DFT results

r2SCAN+rVV10 with HSE06 band edges run on P-3m1 Tm2O2S(0001) on I4/mcm SrS2(100) (remark: 4f levels left out) finished: valence-band edge of Tm₂O₂S above that of SrS₂ = -1.38 eV, conduction-band edge of Tm₂O₂S above that of SrS₂ = 0.38 eV
r2SCAN+rVV10 with HSE06 band edges run on Cu₂HgSiS₄(010) (Pmn2₁)/GeSb₂Te₄(0001) (R3̄m) heterostructure finished: valence-band edge of Cu₂HgSiS₄ above that of GeSb₂Te₄ = -1.24 eV
r2SCAN+rVV10 with HSE06 band edges run on AlInAs₂(100) (P4̄m2) [zincblende (110)]/GaSb(110) (F4̄3m) heterostructure (remark: not checked against measurements) finished: valence-band edge of AlInAs₂ above that of GaSb = -0.91 eV, conduction-band edge of AlInAs₂ above that of GaSb = -0.13 eV
r2SCAN+rVV10 with HSE06 band edges run on Ba₂ZnSb₂(010) (Ibam)/CdSe(112̄0) (P6₃mc) heterostructure finished: valence-band edge of Ba₂ZnSb₂ above that of CdSe = 0.60 eV, conduction-band edge of Ba₂ZnSb₂ above that of CdSe = -0.24 eV
r2SCAN+rVV10 with HSE06 band edges run on ZnS(110) (F4̄3m)/Lu₂Sn₂O₇(110) (Fd3̄m) heterostructure finished: valence-band edge of ZnS above that of Lu₂Sn₂O₇ = 1.57 eV, conduction-band edge of ZnS above that of Lu₂Sn₂O₇ = 0.52 eV
r2SCAN+rVV10 with HSE06 band edges run on SrZrO₃(010) (Pnma)/LaOF(001) (P4/nmm) heterostructure finished: valence-band edge of SrZrO₃ above that of LaOF = -0.73 eV, conduction-band edge of SrZrO₃ above that of LaOF = -1.82 eV
HSE06 hybrid DFT run on Si(110) (Fd3̄m)/GaP(110) (F4̄3m) heterostructure finished: valence-band edge of Si above that of GaP = 0.39 eV; vs observed: the interface of Si with GaP: valence band offset 0.8 eV (Si's edge is the higher, photoemission)
r2SCAN+rVV10 with HSE06 band edges run on La₂Sn₂O₇(100) (Fd3̄m)/MnSe(100) (Fm3̄m) heterostructure finished: valence-band edge of La₂Sn₂O₇ above that of MnSe = -3.73 eV, conduction-band edge of La₂Sn₂O₇ above that of MnSe = -1.49 eV
r2SCAN+rVV10 run on AgGaS₂(103) (I4̄2d)/CuInS₂(103) (I4̄2d) heterostructure, fit 2 (remark: not checked against measurements) finished: valence-band edge of AgGaS₂ above that of CuInS₂ = -0.67 eV, conduction-band edge of AgGaS₂ above that of CuInS₂ = 0.55 eV
r2SCAN+rVV10 with HSE06 band edges run on SrWO₄(112) (I4₁/a)/HfZrO₄(001) (P1̄) [baddeleyite (001)] heterostructure finished: valence-band edge of SrWO₄ above that of HfZrO₄ = -0.37 eV, conduction-band edge of SrWO₄ above that of HfZrO₄ = 0.21 eV
r2SCAN+rVV10 with HSE06 band edges run on I4/mmm SrO2(001) on Pbca HfO2(001) finished: valence-band edge of SrO₂ above that of HfO₂ = 0.30 eV, conduction-band edge of SrO₂ above that of HfO₂ = -1.00 eV
HSE06 hybrid DFT run on MgGeP₂(001) (I4̄2d)/ZnSnP₂(100) (I4̄2d) heterostructure (remark: not checked against measurements) finished: valence-band edge of MgGeP₂ above that of ZnSnP₂ = -0.27 eV, conduction-band edge of MgGeP₂ above that of ZnSnP₂ = 0.09 eV
r2SCAN+rVV10 with HSE06 band edges run on C(111) (Fd3̄m)/InGaO₃(0001) (P6₃/mmc) heterostructure finished: valence-band edge of C above that of InGaO₃ = 0.36 eV, conduction-band edge of C above that of InGaO₃ = 2.37 eV
r2SCAN+rVV10 with HSE06 band edges run on Bi₂O₂Se(112) (I4/mmm)/Ag₂ZnSiO₄(010) (Pc) heterostructure finished: valence-band edge of Bi₂O₂Se above that of Ag₂ZnSiO₄ = 0.81 eV
r2SCAN+rVV10 with HSE06 band edges run on PdS₂(001) (Pbca)/BiOCl(001) (P4/nmm) heterostructure finished: valence-band edge of PdS₂ above that of BiOCl = 2.73 eV
r2SCAN+rVV10 with HSE06 band edges run on La₂Si₂O₇(011) (P2₁/c)/GdTaO₄(001) (P2/c) heterostructure (remark: 4f levels left out) finished: valence-band edge of La₂Si₂O₇ above that of GdTaO₄ = -0.27 eV, conduction-band edge of La₂Si₂O₇ above that of GdTaO₄ = 1.07 eV
r2SCAN+rVV10 with HSE06 band edges run on Ge₂Sb₂Te₅(0001) (P3̄m1)/CdS(111)A (F4̄3m) heterostructure finished: valence-band edge of Ge₂Sb₂Te₅ above that of CdS = 0.89 eV, conduction-band edge of Ge₂Sb₂Te₅ above that of CdS = -0.88 eV
r2SCAN+rVV10 with HSE06 band edges run on CrSBr(001) (Pmmn)/CdSnP₂(110) (I4̄2d) heterostructure finished: valence-band edge of CrSBr above that of CdSnP₂ = -1.12 eV, conduction-band edge of CrSBr above that of CdSnP₂ = -0.58 eV
r2SCAN+rVV10 with HSE06 band edges run on Rb₂PtS₂(001) (Immm)/Ba₄Sb₂O(001) (I4/mmm) heterostructure finished: valence-band edge of Rb₂PtS₂ above that of Ba₄Sb₂O = -1.61 eV, conduction-band edge of Rb₂PtS₂ above that of Ba₄Sb₂O = -0.15 eV
HSE06 hybrid DFT run on CdSnP₂(100) (I4̄2d)/CdSnAs₂(100) (I4̄2d) heterostructure, fit 2 (remark: not checked against measurements) finished: valence-band edge of CdSnP₂ above that of CdSnAs₂ = -0.41 eV, conduction-band edge of CdSnP₂ above that of CdSnAs₂ = 0.60 eV
r2SCAN+rVV10 with HSE06 band edges run on Pn-3m Ag2O(110) on C2/c Nb2O5(001) finished: valence-band edge of Ag₂O above that of Nb₂O₅ = 1.60 eV, conduction-band edge of Ag₂O above that of Nb₂O₅ = -1.48 eV
r2SCAN+rVV10 with HSE06 band edges run on As₂Te₃(100) (C2/m)/NdOBr(001) (P4/nmm) heterostructure (remark: 4f levels left out) finished: valence-band edge of As₂Te₃ above that of NdOBr = 2.75 eV, conduction-band edge of As₂Te₃ above that of NdOBr = -2.08 eV
r2SCAN+rVV10 with HSE06 band edges run on Pmc21 AlGaN2(010) [wurtzite (10-10)] on P-3m1 Nd2O2Se(01-11) (remark: 4f levels left out) finished: valence-band edge of AlGaN₂ above that of Nd₂O₂Se = -1.21 eV, conduction-band edge of AlGaN₂ above that of Nd₂O₂Se = 0.20 eV
r2SCAN+rVV10 with HSE06 band edges run on P-3m1 La2O3(0001) on Pnma YF3(101) finished: valence-band edge of La₂O₃ above that of YF₃ = 3.79 eV, conduction-band edge of La₂O₃ above that of YF₃ = -1.25 eV
r2SCAN+rVV10 with HSE06 band edges run on Ag₂SO₄(001) (Fddd)/Tl₂BeF₄(100) (Pnma) heterostructure finished: valence-band edge of Ag₂SO₄ above that of Tl₂BeF₄ = 0.83 eV, conduction-band edge of Ag₂SO₄ above that of Tl₂BeF₄ = -1.08 eV
r2SCAN+rVV10 with HSE06 band edges run on Ca₂SiO₄(100) (Pnma)/ZnV₂O₆(001) (C2/m) heterostructure finished: valence-band edge of Ca₂SiO₄ above that of ZnV₂O₆ = 0.18 eV, conduction-band edge of Ca₂SiO₄ above that of ZnV₂O₆ = 2.52 eV
r2SCAN+rVV10 with HSE06 band edges run on CaMnO₃(010) (Pnma)/Ca₃VN₃(100) (Cmcm) heterostructure finished: valence-band edge of CaMnO₃ above that of Ca₃VN₃ = -1.58 eV, conduction-band edge of CaMnO₃ above that of Ca₃VN₃ = -1.58 eV
r2SCAN+rVV10 with dielectric-dependent hybrid r2SCAN band edges run on I-42d AgAlS2(110) on I-42d AgGaS2(110), fit 2 (remark: not checked against measurements) finished: valence-band edge of AgAlS₂ above that of AgGaS₂ = -0.41 eV, conduction-band edge of AgAlS₂ above that of AgGaS₂ = 0.74 eV
r2SCAN+rVV10 with HSE06 band edges run on ZnSnAs₂(110) (I4̄2d)/AlGaAs₂(112) (P4̄m2) [zincblende (110)] heterostructure, fit 3 (remark: not checked against measurements) finished: valence-band edge of ZnSnAs₂ above that of AlGaAs₂ = 0.38 eV, conduction-band edge of ZnSnAs₂ above that of AlGaAs₂ = -0.73 eV
r2SCAN+rVV10 with HSE06 band edges run on PbSe(110) (Fm3̄m)/Ba₂TiO₄(101̄) (P2₁/c) heterostructure finished: valence-band edge of PbSe above that of Ba₂TiO₄ = 2.71 eV
r2SCAN+rVV10 with HSE06 band edges run on PbSe(100) (Fm3̄m)/B₄C(010) (Cm) heterostructure finished: valence-band edge of PbSe above that of B₄C = 1.47 eV
r2SCAN+rVV10 with HSE06 band edges run on As₂Te₃(201) (C2/m)/ZnIn₂Te₄(100) (I4̄) heterostructure finished: valence-band edge of As₂Te₃ above that of ZnIn₂Te₄ = 0.30 eV, conduction-band edge of As₂Te₃ above that of ZnIn₂Te₄ = -0.48 eV